According to r²SCAN, a Zn atom (bonded to 4 O; 2.41 Å from the defect) at interstitial H (charge -1; as H on metal; nearest metals In at 2.0 Å, In at 2.0 Å, Zn at 2.4 Å, Zn at 2.9 Å and In at 3.1 Å) in low-density amorphous InGaZnO₄ (5.53 g/cm³) (remark: not checked against measurements; a learned potential made the glass; usually not the lowest form at this charge; without the cell's charged background, about 0.2 eV higher per unit of positive charge; with the core hole its sign may differ) has a Zn 1s binding energy shift in the initial-state approximation, relative to the Zn mean in the pristine film of 0.07 eV and an initial-state Zn 1s core-level binding energy shift relative to the same atom in the defect-free structure of -0.11 eV.